{"formula": "[Cr(NH3)3(H2O)3]3+ cation in aqueous media", "case": "octahedral quartet, three unpaired electrons", "xc": "ωB97M-V/SMD//B3LYP-D4 with 12 explicit outer waters", "sum of IAO charges on the outer-shell water molecules [e]": 0.61}